DFT results

Q: What does r2SCAN give for In_Zn-doped cubic ZnS (F-43m) at 3.12% Zn-site occupancy (8.0×10^20 cm^-3) (periodic array of neutral dopants, at the undoped r2SCAN lattice, no spin-orbit coupling) (remark: not checked against measurements; its carriers are neither clearly free nor bound)?
A: The mean energy of the minority-spin In s level in the conduction band (above the valence band edge) is 3.08 eV, the bottom of the minority-spin In s level in the conduction band (above the valence band edge) is 2.88 eV, the top of the minority-spin In s level in the conduction band (above the valence band edge) is 3.26 eV, the filling of the minority-spin In s level in the conduction band is 0.0 % and the share on In of the minority-spin In s level in the conduction band is 43 %.